Simulation summary

formula; space group; functional; result
Ta₄CrRu₃; P4/mmm; r2SCAN; volume per atom 15.4 Å³ per atom
La4RhGa; C2/c; r2SCAN; "n(La 5d) per atom summed over filled states 2.2; occupied La 5d band center relative to the Fermi level -1.45 eV; n(La 4f) per atom summed over filled states 0.2; occupied La 4f band center relative to the Fermi level -1.35 eV; n(Rh 4d) per atom summed over filled states 8.2; occupied Rh 4d band center relative to the Fermi level -2.74 eV"
CsAm(SO₄)₂; P3̄; r2SCAN; "mean atoms-in-molecules (AIM) basin volume for Cs 37.3 Å^3; mean atoms-in-molecules (AIM) basin volume for Am 18.6 Å^3; mean atoms-in-molecules (AIM) basin volume for S 3.6 Å^3; mean atoms-in-molecules (AIM) basin volume for O 17.9 Å^3"
GdPuSe₂; R3̄m; r2SCAN+rVV10; "nearest-neighbour bond length d(Gd–Se) 2.89 angstrom; nearest-neighbour bond length d(Pu–Se) 2.94 angstrom"
Ba₂Ag₂In; C2/m; r2SCAN; ρ × λ (worst axis) 60.1 ×10⁻¹⁶ Ω m²
LaIn₆Bi; Cmmm; r2SCAN; "ε″ (interband, 3 eV) 11; ε″ (interband, 5 eV) 3.6"
SrPdSb; P-6m2; r2SCAN+rVV10; "ε″ (interband, 0.5 eV) 0.61; ε″ (interband, 0.75 eV) 11; ε″ (interband, 1 eV) 19; ε″ (interband, 1.25 eV) 2.4; ε″ (interband, 1.5 eV) 0.63; ε″ (interband, 2 eV) 7.5"
Mg2PbBi2; P-3m1; r2SCAN+rVV10; "n(Pb 6s) per atom summed over filled states 1.9; occupied Pb 6s band centre relative to the VBM -7.84 eV; n(Pb 6p) per atom summed over filled states 1.9; n(Bi 6s) per atom summed over filled states 1.8; occupied Bi 6s band centre relative to the VBM -10.60 eV; n(Bi 6p) per atom summed over filled states 4.4"
ScCrIr₂Sb₂; Pmn2₁; r2SCAN; "mean atoms-in-molecules (AIM) basin volume for Sc 10.8 Å^3; mean atoms-in-molecules (AIM) basin volume for Cr 12.1 Å^3; mean atoms-in-molecules (AIM) basin volume for Ir 24.8 Å^3; mean atoms-in-molecules (AIM) basin volume for Sb 23.2 Å^3"
Ra2LaPaO6; Fm-3m; r2SCAN shifted to the HSE06 gap + SOC; "optical absorption edge at 10 μm⁻¹ (direct transitions only) 6.21 eV; direct absorption coefficient at 589 nm 0.00 per μm; ideal solar cell efficiency for a 0.5 μm thick absorber with direct absorption only 0.0 %"
CeAg₂In Heusler compound; -; r2SCAN; "Re εr at 633 nm wavelength -5.3; imaginary part of the dielectric constant at a wavelength of 633 nm 11"
MgAg₈Sn₂; Immm; r2SCAN; "Vzz(Mg) 0.52 ×10²¹ V/m²; ηQ(Mg) 0.70; magnitude of CQ(Mg) 2.50 MHz; highest-frequency Mg NQR line 0.695 MHz; Vzz(Sn) -5.63 ×10²¹ V/m²; ηQ(Sn) 0.31"